When ordered Hg₀.₈Zn₀.₂Se (No. 160) is calculated with PET-OMAD-S (machine-learned potential), the bulk elastic modulus is 52 GPa.